Calculated properties

Within r2SCAN+rVV10+SOC, an In substitutional on Ge (site 1 of 3) in Ge$_{3}$Si$_{3}$C$_{4}$ (space group #44) (1 out of 15) is found to have an electronic density of states near the Fermi level (within about 0.4 eV) of 0.111 states/eV per atom.
Pd6Se7Cl (space group P21/m) (middle pair) was studied in HSE06 (remark: doubtful: it includes the strain energy of another functional's geometry), where its energy of the pair relative to the two isolated defects equals -0.396 eV.
A Gd substitutional on Sc in thortveitite (Sc$_{2}$Si$_{2}$O$_{7}$) (space group #12) (1 out of 8) was studied in r2SCAN (remark: doubtful: it includes the strain energy of another functional's geometry), where its substitution energy equals 0.0 eV.
Within PBEsol, a Pb substitutional on Ti (site 2 of 4) in Ti$_{4}$CrCN$_{4}$ (space group #160) (1 out of 16) is found to have a substitution energy of 9.4 eV.
The (110) surface of Li2CaBr4 (space group C2/m) (8.1 Å film) was studied in r2SCAN+D3(BJ), where its valence band maximum below the vacuum level equals 7.3 eV.
Within r2SCAN, the (110) face of RbScO$_{2}$ (space group #122) (slab thickness = 8.4 Å) is found to have a CBM depth below vacuum of 1.2 eV.
A neutral vanadium antisite on the Ti site (6-fold site) in Ti$_{3}$VTe$_{6}$ (space group #148) (30-site supercell, all Δμ = 0 relative to the elemental phases) was studied in r2SCAN, where its defect formation energy equals 0.7 eV.
Within r2SCAN+rVV10, a sheet of Ge2BiSb3Te8 (space group Pm) (1 layer) is found to have a computed min. direct gap of 0.640 eV.
Within HSE06, NbNi4P2 (space group P42/mnm) (remark: doubtful: it includes the strain energy of another functional's geometry) is found to have an enthalpy of formation of -0.7 eV per atom.
Within LDA, Cd substituting for Al in Sc2GaAlN4 (space group P2/m) (1 in 4) is found to have a computed width of the largest electronic gap close to E$_{F}$ of 1.220 eV and a computed E$_{gap}$ (HOMO-LUMO) of 0.000 eV.
Within HSE06, FeAl$_{3}$Si$_{2}$ (space group #60) (remark: doubtful: it includes the strain energy of another functional's geometry) is found to have an enthalpy of formation of -0.1 eV per atom.
Within PBEsol, Ta4Cr (space group I4/m) is found to have a cell volume per atom of 16 Å³ per atom.
Within HISS, the (100) face of Zn$_{7}$Al (space group #139) (slab thickness = 7.7 Å) is found to have an electronic density of states near the Fermi level (within about 0.2 eV) of 0.300 states/eV per atom.
Within r2SCAN, MgHgS$_{2}$ (space group #166) is found to have a direction-averaged hole mass m$_{h}$ (harmonic mean) of 1.055 mₑ.
The (110) face of CrIr$_{5}$ (space group #123) (slab thickness = 7.6 Å) was studied in PET-OMat-S (machine-learned potential), where its surface energy σ equals 2.9 J/m^2.
Within HSE06, an Ir substitutional on Ru in filled skutterudite LaRu$_{4}$As$_{12}$ (1 out of 8) (remark: doubtful: it includes the strain energy of another functional's geometry) is found to have a substitution energy of -1.0 eV.